First-principles data

MACE-MPA-0 (machine-learned potential) predicts that NiIr2Si6 [Immm] has an isotropic shear modulus μ (Hill approximation) of 35.41 GPa, an E_VRH of 99.51 GPa and a highest Γ-point phonon frequency of the simulation cell of 354.2 cm^-1.

PBEsol predicts that a neutral C self-interstitial in zeta-Fe2N-type W2C (24-site supercell, μ_W at the W-rich limit) has a defect formation energy of 1.8 eV.

PBEsol predicts that the (11-20) surface of wurtzite ZnS [P63mc] (7.6 Å film) has an ionization energy of 6.2 eV. In the lab, ZnS (phase not stated) shows an ionisation energy of 7.5 eV.

AM05 predicts that Sr2Hf2Pb2As [Cc] has a formation energy per atom of -0.4 eV/atom.